First-principles data

compound; symmetry; system; functional; remark; E_form [eV per atom]; experimental value
La4ZrSi2O12; R-3, No. 148; -; MACE-MPA-0 (machine-learned potential); -; -3.3; -
TaNbSb2O10; P1, No. 1; -; MACE-MPA-0 (machine-learned potential); -; -2.2; -
Nb3AsP2; Imm2, No. 44; -; r2SCAN; -; -1.0; -
Mo3SSe4Te; Cm, No. 8; -; PET-OMat-S+D3(BJ) (machine-learned potential); -; -0.7; -
NaLaTe2; R-3m, No. 166; -; SCAN; doubtful: it includes the strain energy of another functional's geometry; -1.6; -
Ge2Sb2Te5; Cm, No. 8; -; MACE-MPA-0 (machine-learned potential); -; -0.1; Ge2Sb2Te5 (layered tetradymite-like, P-3m1): formation enthalpy = -96.16 kJ/mol (298 K, silver-saturated, extrapolated from 455-505 K, EMF of galvanic cells)
Ga2PSb; R3m, No. 160; -; r2SCAN+D3(BJ)-ATM; -; -0.3; -
Ba2CaTa3O9; P-3m1, No. 164; -; PBEsol; -; -2.9; -
HfVN2; P-6m2, No. 187; -; r2SCAN; -; -1.4; -
TiP-type ZrAs; P6_3/mmc, No. 194; -; MACE-MPA-0 (machine-learned potential); -; -1.2; -
Hf2ZrTiO8; C222; -; PBEsol; -; -3.5; -
AlIn7Ga4As12; P1, No. 1; -; r2SCAN; doubtful: it includes the strain energy of another functional's geometry; -0.4; -
Au2CuSn3; P-3m1, No. 164; -; vdW-DF-cx; doubtful: it includes the strain energy of another functional's geometry; -0.1; -
ScLa2FeO6; R-3, No. 148; -; PBEsol; not the ground state; -3.0; -
KTl2Li3I3Br3; Cm; -; rev-vdW-DF2; doubtful: it includes the strain energy of another functional's geometry; -1.4; -
Pd4GeSi; P-6; -; r2SCAN; -; -0.6; -
Na2Ga3; I4/mmm; -; LDA; -; -0.1; -
TaVN2; P-6; -; RPBE; -; -0.9; -
PdPtSe2S2; P-1, No. 2; -; MACE-MPA-0 (machine-learned potential); doubtful: it relaxed to a cell whose proportions differ from the given one's by over 8%; -0.3; -
Sc3In2GaN6; P3m1; -; LDA; -; -1.2; -
WTaS3Se; Pm, No. 6; -; LDA; doubtful: it includes the strain energy of another functional's geometry; -1.0; -
Hf3S3TeSe2; C2/m, No. 12; -; PBE+D3(BJ); -; -1.4; -
HfV3Si4Ge4; C222, No. 21; -; SevenNet-0 (machine-learned potential); -; -0.3; -
Sc2Al; P6_3/mmc, No. 194; -; PBEsol; -; -0.4; -
3R-MoS2; R3m; sheet, 1 layer; r2SCAN+D3(BJ); -; -1.0; -
Ge3Si11; Imm2, No. 44; -; SCAN; doubtful: it includes the strain energy of another functional's geometry; 0.0; -
LiAlSe2; I-42d, No. 122; -; PBEsol; -; -1.1; -
SiC; P6_3/mmc, No. 194; -; PBE; -; 0.5; SiC (phase not stated): formation enthalpy = -66.2 kJ/mol (298 K)
CdGeSn4S3Se3; P2/m; -; PBEsol; -; -0.4; -
TiTaSiGe; Pmm2; -; r2SCAN; doubtful: it includes the strain energy of another functional's geometry; -0.3; -
ZrO2; Pca2_1, No. 29; -; rev-vdW-DF2; doubtful: it includes the strain energy of another functional's geometry; -3.7; ZrO2 (phase not stated): formation enthalpy = -1096.7 kJ/mol
Nb3Mo4; C2/m; -; PET-MAD-S 1.6 (machine-learned potential); -; -0.1; -